{"compound": "InGa₃Al₂N₆", "space_group": "No. 146", "system": "-3% (11-20) biaxial strain", "method": "DFT (PBEsol)", "volume per atom [Å^3/atom]": 11.2}